DFT results

tetragonal Ba<sub>2</sub>ZnN<sub>2</sub>(110) covered by monoclinic TaSb<sub>2</sub>(001) / r2SCAN+rVV10 (remark: this method failed a lab check: work of separation) / work per unit area to separate the interface into two free surfaces 2.15 J m-2
HfN on GaN(000-1) / DFT (r2SCAN) / energy per unit interface area 0.03 J m-2